Calculated properties

- RhPtZn2 intermetallic (P4/mmm): r2SCAN (remark: the crystal is unstable) energy to release solid Zn 0.98 eV per Zn atom